Simulation summary

When MnP-type PtGe (Pnma) (+2% uniaxial strain along [010]) is calculated with DFT (PBE), the mean density of states in a window of roughly ±0.2 eV centred on EF is 0.284 states/eV per atom, the E_strained − E_unstrained is 2.377 meV/atom and the axial stress under uniaxial loading (tensile positive) is 2.078 GPa. We ran DFT (PBEsol) on CsCl-type OsZr and found that its mean density of states in a window of roughly ±0.2 eV centred on EF is 0.203 states/eV per atom, its average Fermi velocity is 9.356 10⁵ m/s, its G_Hill is 109.0 GPa, its Young's modulus (Voigt–Reuss–Hill average) is 282.2 GPa, its second-order elastic constant C11 is 401.9 GPa and its second-order elastic constant C12 is 142.1 GPa.